Formula  Symmetry  Case  Method  Remark  Result
InZr2C MAX phase  P63/mmc, No. 194  free carriers (electrons)  r2SCAN+SOC  The undoped crystal's own electrons and holes change the coefficient by 10 μV/K or more up to 10²¹ per cm³ at 300 K, up to 10²¹ at 600 K and up to 10²¹ at 900 K, and the second set's often at heavier doping and lower temperature too. Those values, of which some even have their sign reversed, hang on the overlap, and on giving electrons and holes the same relaxation time. r2SCAN can close a real gap. HSE06 gives these bands no gap  thermopower S with 1e+18 carriers/cm³ at 300 K 3 μV K⁻¹; thermopower S with 1e+19 carriers/cm³ at 300 K 3 μV K⁻¹; thermopower S with 1e+20 carriers/cm³ at 300 K 3 μV K⁻¹; thermopower S with 1e+21 carriers/cm³ at 300 K 3 μV K⁻¹
layered CoLiO2  -  p-type carriers  HSE06+SOC  -  thermopower S with 1e+18 carriers/cm³ at 300 K 783 μV K⁻¹; thermopower S with 1e+19 carriers/cm³ at 300 K 585 μV K⁻¹; thermopower S with 1e+20 carriers/cm³ at 300 K 386 μV K⁻¹; thermopower S with 1e+21 carriers/cm³ at 300 K 189 μV K⁻¹
lithiowodginite (Ta3LiO8)  -  p-type carriers  r2SCAN+SOC  -  thermopower S with 1e+18 carriers/cm³ at 300 K 636 μV K⁻¹; thermopower S with 1e+19 carriers/cm³ at 300 K 439 μV K⁻¹; thermopower S with 1e+20 carriers/cm³ at 300 K 248 μV K⁻¹; thermopower S with 1e+21 carriers/cm³ at 300 K 100 μV K⁻¹
NiYBC  P4/nmm, No. 129  p-type carriers  r2SCAN+SOC  The undoped crystal's own electrons and holes change the coefficient by 10 μV/K or more up to 10²¹ per cm³ at 300 K, up to 10²¹ at 600 K and up to 10²¹ at 900 K, and the second set's often at heavier doping and lower temperature too. Those values, of which some even have their sign reversed, hang on the overlap, and on giving electrons and holes the same relaxation time. r2SCAN can close a real gap. HSE06 gives these bands no gap  thermopower S with 1e+18 carriers/cm³ at 300 K -5 μV K⁻¹; thermopower S with 1e+19 carriers/cm³ at 300 K -5 μV K⁻¹; thermopower S with 1e+20 carriers/cm³ at 300 K -5 μV K⁻¹; thermopower S with 1e+21 carriers/cm³ at 300 K -5 μV K⁻¹
Sn2OF5  C2/m  electrons  HSE06+SOC  -  thermopower S with 1e+18 carriers/cm³ at 300 K -402 μV K⁻¹; thermopower S with 1e+19 carriers/cm³ at 300 K -211 μV K⁻¹; thermopower S with 1e+20 carriers/cm³ at 300 K -68 μV K⁻¹
Sr2Bi3  Pnna  holes  HSE06+SOC  -  thermopower S with 1e+18 carriers/cm³ at 300 K -6 μV K⁻¹; thermopower S with 1e+19 carriers/cm³ at 300 K -6 μV K⁻¹; thermopower S with 1e+20 carriers/cm³ at 300 K -6 μV K⁻¹; thermopower S with 1e+21 carriers/cm³ at 300 K -3 μV K⁻¹
V2Ta2SrO11  Cm, No. 8  free carriers (electrons)  r2SCAN+SOC  -  thermopower S with 1e+18 carriers/cm³ at 300 K -516 μV K⁻¹; thermopower S with 1e+19 carriers/cm³ at 300 K -320 μV K⁻¹; thermopower S with 1e+20 carriers/cm³ at 300 K -143 μV K⁻¹; thermopower S with 1e+21 carriers/cm³ at 300 K -50 μV K⁻¹
InGaN2  Pmc21  electrons  r2SCAN+SOC  -  thermopower S with 1e+18 carriers/cm³ at 300 K -208 μV K⁻¹; thermopower S with 1e+19 carriers/cm³ at 300 K -70 μV K⁻¹
SnSr2S4  Ama2, No. 40  p-type carriers  HSE06+SOC  -  thermopower S with 1e+18 carriers/cm³ at 300 K 646 μV K⁻¹; thermopower S with 1e+19 carriers/cm³ at 300 K 449 μV K⁻¹; thermopower S with 1e+20 carriers/cm³ at 300 K 258 μV K⁻¹; thermopower S with 1e+21 carriers/cm³ at 300 K 95 μV K⁻¹
TlDySe2  R-3m  electrons  hybrid DFT (HSE06)  -  thermopower S with 1e+18 carriers/cm³ at 300 K -609 μV K⁻¹; thermopower S with 1e+19 carriers/cm³ at 300 K -412 μV K⁻¹; thermopower S with 1e+20 carriers/cm³ at 300 K -225 μV K⁻¹; thermopower S with 1e+21 carriers/cm³ at 300 K -84 μV K⁻¹
BaSi7N10  Pc, No. 7  p-type carriers  r2SCAN+SOC  -  thermopower S with 1e+18 carriers/cm³ at 300 K 659 μV K⁻¹; thermopower S with 1e+19 carriers/cm³ at 300 K 461 μV K⁻¹; thermopower S with 1e+20 carriers/cm³ at 300 K 268 μV K⁻¹; thermopower S with 1e+21 carriers/cm³ at 300 K 96 μV K⁻¹
Mg4P6N12Te  I-43m, No. 217  p-type carriers  HSE06+SOC  -  thermopower S with 1e+18 carriers/cm³ at 300 K 681 μV K⁻¹; thermopower S with 1e+19 carriers/cm³ at 300 K 484 μV K⁻¹; thermopower S with 1e+20 carriers/cm³ at 300 K 290 μV K⁻¹; thermopower S with 1e+21 carriers/cm³ at 300 K 125 μV K⁻¹
NbP2  C2/m, No. 12  free carriers (electrons)  HSE06+SOC  -  thermopower S with 1e+18 carriers/cm³ at 300 K 24 μV K⁻¹; thermopower S with 1e+19 carriers/cm³ at 300 K 20 μV K⁻¹; thermopower S with 1e+20 carriers/cm³ at 300 K -31 μV K⁻¹; thermopower S with 1e+21 carriers/cm³ at 300 K -22 μV K⁻¹
Ba3As2P  P-62m, No. 189  p-type carriers  r2SCAN+SOC  The undoped crystal's own electrons and holes change the coefficient by 10 μV/K or more up to 10¹⁸ per cm³ at 600 K and up to 10²⁰ at 900 K, and the second set's often at heavier doping and lower temperature too. Those values, of which some even have their sign reversed, hang on the gap, and on giving electrons and holes the same relaxation time. r2SCAN usually makes a gap too narrow. HSE06 gives these bands a gap of 0.91 eV  thermopower S with 1e+18 carriers/cm³ at 300 K 500 μV K⁻¹; thermopower S with 1e+19 carriers/cm³ at 300 K 307 μV K⁻¹; thermopower S with 1e+20 carriers/cm³ at 300 K 152 μV K⁻¹; thermopower S with 1e+21 carriers/cm³ at 300 K 98 μV K⁻¹
In2ZnAg2S5  Cm, No. 8  p-type carriers  r2SCAN+SOC  The undoped crystal's own electrons and holes change the coefficient by 10 μV/K or more up to 10¹⁸ per cm³ at 600 K and up to 10¹⁹ at 900 K, and the second set's often at heavier doping and lower temperature too. Those values, of which some even have their sign reversed, hang on the gap, and on giving electrons and holes the same relaxation time. r2SCAN usually makes a gap too narrow. HSE06 gives these bands a gap of 1.25 eV  thermopower S with 1e+18 carriers/cm³ at 300 K 536 μV K⁻¹; thermopower S with 1e+19 carriers/cm³ at 300 K 338 μV K⁻¹; thermopower S with 1e+20 carriers/cm³ at 300 K 144 μV K⁻¹; thermopower S with 1e+21 carriers/cm³ at 300 K 25 μV K⁻¹
Na2TeO4  Pbcn, No. 60  p-type carriers  HSE06+SOC  The holes are so heavy that they may hop rather than move in bands, which the calculation assumes  thermopower S with 1e+18 carriers/cm³ at 300 K 686 μV K⁻¹; thermopower S with 1e+19 carriers/cm³ at 300 K 488 μV K⁻¹; thermopower S with 1e+20 carriers/cm³ at 300 K 294 μV K⁻¹; thermopower S with 1e+21 carriers/cm³ at 300 K 125 μV K⁻¹
TiGe2O6  C2/c, No. 15  p-type carriers  r2SCAN+SOC  -  thermopower S with 1e+18 carriers/cm³ at 300 K 685 μV K⁻¹; thermopower S with 1e+19 carriers/cm³ at 300 K 487 μV K⁻¹; thermopower S with 1e+20 carriers/cm³ at 300 K 292 μV K⁻¹; thermopower S with 1e+21 carriers/cm³ at 300 K 121 μV K⁻¹
MgAs2  I4122, No. 98  free carriers (electrons)  r2SCAN+SOC  -  thermopower S with 1e+18 carriers/cm³ at 300 K -270 μV K⁻¹; thermopower S with 1e+19 carriers/cm³ at 300 K -106 μV K⁻¹; thermopower S with 1e+20 carriers/cm³ at 300 K -78 μV K⁻¹
La2YScS6  P21/c  holes  HSE06+SOC  -  thermopower S with 1e+18 carriers/cm³ at 300 K 452 μV K⁻¹; thermopower S with 1e+19 carriers/cm³ at 300 K 259 μV K⁻¹; thermopower S with 1e+20 carriers/cm³ at 300 K 101 μV K⁻¹; thermopower S with 1e+21 carriers/cm³ at 300 K 45 μV K⁻¹
Ca3Lu4O9  R3  electrons  HSE06+SOC  -  thermopower S with 1e+18 carriers/cm³ at 300 K -381 μV K⁻¹; thermopower S with 1e+19 carriers/cm³ at 300 K -193 μV K⁻¹; thermopower S with 1e+20 carriers/cm³ at 300 K -59 μV K⁻¹
GaBe2CuSe4  I-42m, No. 121  free carriers (electrons)  HSE06+SOC  -  thermopower S with 1e+18 carriers/cm³ at 300 K -423 μV K⁻¹; thermopower S with 1e+19 carriers/cm³ at 300 K -239 μV K⁻¹; thermopower S with 1e+20 carriers/cm³ at 300 K -112 μV K⁻¹; thermopower S with 1e+21 carriers/cm³ at 300 K -47 μV K⁻¹
Ag2ZnSiTe4  I-4  electrons  HSE06+SOC  -  thermopower S with 1e+18 carriers/cm³ at 300 K -276 μV K⁻¹; thermopower S with 1e+19 carriers/cm³ at 300 K -153 μV K⁻¹; thermopower S with 1e+20 carriers/cm³ at 300 K -80 μV K⁻¹; thermopower S with 1e+21 carriers/cm³ at 300 K -33 μV K⁻¹
K2PtC2  P-3m1  electrons  HSE06+SOC  -  thermopower S with 1e+18 carriers/cm³ at 300 K -471 μV K⁻¹; thermopower S with 1e+19 carriers/cm³ at 300 K -276 μV K⁻¹; thermopower S with 1e+20 carriers/cm³ at 300 K -109 μV K⁻¹; thermopower S with 1e+21 carriers/cm³ at 300 K -30 μV K⁻¹
AlCu2BSe4  I-4, No. 82  free carriers (electrons)  r2SCAN+SOC  -  thermopower S with 1e+18 carriers/cm³ at 300 K -279 μV K⁻¹; thermopower S with 1e+19 carriers/cm³ at 300 K -139 μV K⁻¹; thermopower S with 1e+20 carriers/cm³ at 300 K -104 μV K⁻¹; thermopower S with 1e+21 carriers/cm³ at 300 K -57 μV K⁻¹
Ba2TiSe2S2  I4/mmm  electrons  r2SCAN+SOC  The undoped crystal's own electrons and holes change the coefficient by 10 μV/K or more up to 10¹⁹ per cm³ at 300 K, up to 10²⁰ at 600 K and up to 10²⁰ at 900 K, and the second set's often at heavier doping and lower temperature too. Those values hang on the gap, and on giving electrons and holes the same relaxation time. r2SCAN can close a real gap. HSE06 gives these bands a gap of 0.36 eV  thermopower S with 1e+18 carriers/cm³ at 300 K -70 μV K⁻¹; thermopower S with 1e+19 carriers/cm³ at 300 K -88 μV K⁻¹; thermopower S with 1e+20 carriers/cm³ at 300 K -59 μV K⁻¹
La3SbN2  Pmmn, No. 59  p-type carriers  r2SCAN+SOC  The undoped crystal's own electrons and holes change the coefficient by 10 μV/K or more up to 10¹⁸ per cm³ at 300 K, up to 10¹⁹ at 600 K and up to 10²⁰ at 900 K, and the second set's often at heavier doping and lower temperature too. Those values hang on the gap, and on giving electrons and holes the same relaxation time. r2SCAN usually makes a gap too narrow. HSE06 gives these bands a gap of 0.25 eV  thermopower S with 1e+18 carriers/cm³ at 300 K 246 μV K⁻¹; thermopower S with 1e+19 carriers/cm³ at 300 K 247 μV K⁻¹; thermopower S with 1e+20 carriers/cm³ at 300 K 90 μV K⁻¹
Ag3AsS4  Pmn21, No. 31  p-type carriers  r2SCAN+SOC  The undoped crystal's own electrons and holes change the coefficient by 10 μV/K or more up to 10¹⁹ per cm³ at 900 K, and the second set's often at heavier doping and lower temperature too. Those values hang on the gap, and on giving electrons and holes the same relaxation time. r2SCAN usually makes a gap too narrow. HSE06 gives these bands a gap of 1.56 eV  thermopower S with 1e+18 carriers/cm³ at 300 K 583 μV K⁻¹; thermopower S with 1e+19 carriers/cm³ at 300 K 386 μV K⁻¹; thermopower S with 1e+20 carriers/cm³ at 300 K 202 μV K⁻¹; thermopower S with 1e+21 carriers/cm³ at 300 K 72 μV K⁻¹
Al2Mg2Se5  P-3m1, No. 164  free carriers (electrons)  HSE06+SOC  -  thermopower S with 1e+18 carriers/cm³ at 300 K -296 μV K⁻¹; thermopower S with 1e+19 carriers/cm³ at 300 K -126 μV K⁻¹; thermopower S with 1e+20 carriers/cm³ at 300 K -86 μV K⁻¹; thermopower S with 1e+21 carriers/cm³ at 300 K -48 μV K⁻¹
TlDyTe2  R-3m  holes  r2SCAN+SOC  The undoped crystal's own electrons and holes change the coefficient by 10 μV/K or more up to 10¹⁸ per cm³ at 900 K, and the second set's often at heavier doping and lower temperature too. Those values hang on the gap, and on giving electrons and holes the same relaxation time. r2SCAN usually makes a gap too narrow. In the DFT code and without spin-orbit coupling, HSE06 gives these bands a gap of 0.95 eV  thermopower S with 1e+18 carriers/cm³ at 300 K 286 μV K⁻¹; thermopower S with 1e+19 carriers/cm³ at 300 K 116 μV K⁻¹; thermopower S with 1e+20 carriers/cm³ at 300 K 34 μV K⁻¹
InSbS  Cm  holes  HSE06+SOC  -  thermopower S with 1e+18 carriers/cm³ at 300 K 506 μV K⁻¹; thermopower S with 1e+19 carriers/cm³ at 300 K 309 μV K⁻¹; thermopower S with 1e+20 carriers/cm³ at 300 K 122 μV K⁻¹; thermopower S with 1e+21 carriers/cm³ at 300 K 27 μV K⁻¹
GaAl3O6  P-1  holes  HSE06+SOC  -  thermopower S with 1e+18 carriers/cm³ at 300 K 672 μV K⁻¹; thermopower S with 1e+19 carriers/cm³ at 300 K 474 μV K⁻¹; thermopower S with 1e+20 carriers/cm³ at 300 K 279 μV K⁻¹; thermopower S with 1e+21 carriers/cm³ at 300 K 110 μV K⁻¹
HgPb2O2Cl2  C2/m, No. 12  free carriers (electrons)  HSE06+SOC  -  thermopower S with 1e+18 carriers/cm³ at 300 K -419 μV K⁻¹; thermopower S with 1e+19 carriers/cm³ at 300 K -228 μV K⁻¹; thermopower S with 1e+20 carriers/cm³ at 300 K -91 μV K⁻¹; thermopower S with 1e+21 carriers/cm³ at 300 K -41 μV K⁻¹